A15 Ta₃Sn, gap: HSE06
functional: PBEsol, with independent particles
thickness for OD 3 at 193 nm: 48 nm
thin-film refractive index (n) at λ = 193 nm: 1.77
thin-film extinction coefficient (k) at λ = 193 nm: 2.23

tetragonal MoFe₂B₂ in P4/mbm, gap: HSE06
functional: r2SCAN, with independent particles
thickness for OD 3 at 193 nm: 49 nm
thin-film refractive index (n) at λ = 193 nm: 1.93
thin-film extinction coefficient (k) at λ = 193 nm: 2.17